Computed values

## nitrogen interstitial close to the amorphous SiO2/amorphous InGaZnO4 interface, 1.8 Å into the amorphous InGaZnO4 from interface 2, bonded to 1 Ga + 2 O at charge +3, bonded to 1 In + 1 O + 1 Si + 1 Zn at charge -1
TASK results
remark: one site in one model; the same calculation in HSE06 missed its lab check
transition level above valence band of amorphous InGaZnO4 (+1/0): 1.32 eV